Computed values

compound & functional & remark & result \\
\hline
single Ti adatom at a close-packed step of Ta(110) & transition-state theory on PBEsol & the same calculation in r2SCAN+rVV10 missed its lab check on barriers; functionals disagree on its spin & per-path rate constant for interlayer hopping down the step at 25 °C 8.7e-13 s⁻¹; per-path rate constant for interlayer hopping down the step at 100 °C 7.6e-08 s⁻¹; per-path rate constant for interlayer hopping down the step at 250 °C 0.032 s⁻¹; per-path rate constant for interlayer hopping down the step at 400 °C 43 s⁻¹ \\
single adatom of Sn at a step of type A (square microfacet) on Zn(0001) & transition-state theory on RPBE with r2SCAN+rVV10's prefactor & the same calculation in r2SCAN+rVV10 missed its lab check on barriers; only a scale, as the barrier is under 3 kT & per-path rate constant for interlayer hopping down the step at 100 °C 1.4e+11 s⁻¹; per-path rate constant for interlayer hopping down the step at 250 °C 3e+11 s⁻¹; per-path rate constant for interlayer hopping down the step at 400 °C 4.6e+11 s⁻¹ \\
single In adatom at a triangular-microfacet step edge (B step) on the (111) face of Rh & transition-state theory on r2SCAN+rVV10 with PBEsol's prefactor & this method missed its lab check on barriers; the slab's magnetism may be an artefact & per-path rate constant for interlayer hopping down the step at 25 °C 440000 s⁻¹; per-path rate constant for interlayer hopping down the step at 100 °C 8.5e+06 s⁻¹; per-path rate constant for interlayer hopping down the step at 250 °C 2.5e+08 s⁻¹; per-path rate constant for interlayer hopping down the step at 400 °C 1.6e+09 s⁻¹ \\
single Zn adatom at a triangular-microfacet step edge (B step) on the (111) face of Al & transition-state theory on r2SCAN+rVV10 & this method missed its lab check on barriers; only a scale, as the barrier is under 3 kT & per-path rate constant for interlayer hopping down the step at 25 °C 6.8e+10 s⁻¹; per-path rate constant for interlayer hopping down the step at 100 °C 1.2e+11 s⁻¹; per-path rate constant for interlayer hopping down the step at 250 °C 2.4e+11 s⁻¹; per-path rate constant for interlayer hopping down the step at 400 °C 3.4e+11 s⁻¹ \\
single adatom of Zr at a step of type A (square microfacet) on Ir(111) & transition-state theory on RPBE with r2SCAN+rVV10's prefactor & the same calculation in r2SCAN+rVV10 missed its lab check on barriers & per-path rate constant for interlayer hopping down the step at 25 °C 0.41 s⁻¹; per-path rate constant for interlayer hopping down the step at 100 °C 150 s⁻¹; per-path rate constant for interlayer hopping down the step at 250 °C 130000 s⁻¹; per-path rate constant for interlayer hopping down the step at 400 °C 5.4e+06 s⁻¹ \\
single adatom of Sn at a step of type A (square microfacet) on Os(0001) & transition-state theory on PBEsol with r2SCAN+rVV10's prefactor & the same calculation in r2SCAN+rVV10 missed its lab check on barriers; only a scale, as the barrier is under 3 kT & per-path rate constant for interlayer hopping down the step at 100 °C 8.2e+10 s⁻¹; per-path rate constant for interlayer hopping down the step at 250 °C 1.7e+11 s⁻¹; per-path rate constant for interlayer hopping down the step at 400 °C 2.6e+11 s⁻¹ \\
single adatom of Mg at a step of type A (square microfacet) on Hf(0001) & transition-state theory on RPBE with PBEsol's prefactor & the same calculation in r2SCAN+rVV10 missed its lab check on barriers; the slab's magnetism may be an artefact & per-path rate constant for interlayer hopping down the step at 25 °C 220 s⁻¹; per-path rate constant for interlayer hopping down the step at 100 °C 21000 s⁻¹; per-path rate constant for interlayer hopping down the step at 250 °C 3.7e+06 s⁻¹; per-path rate constant for interlayer hopping down the step at 400 °C 6.6e+07 s⁻¹ \\
single adatom of Ti at a step of type A (square microfacet) on Pd(111) & transition-state theory on PBEsol & the same calculation in r2SCAN+rVV10 missed its lab check on barriers; the adatom is metastable, as it's lower once it enters or rearranges the surface & per-path rate constant for interlayer hopping down the step at 25 °C 2.9e-08 s⁻¹; per-path rate constant for interlayer hopping down the step at 100 °C 0.00032 s⁻¹; per-path rate constant for interlayer hopping down the step at 250 °C 13 s⁻¹; per-path rate constant for interlayer hopping down the step at 400 °C 4500 s⁻¹ \\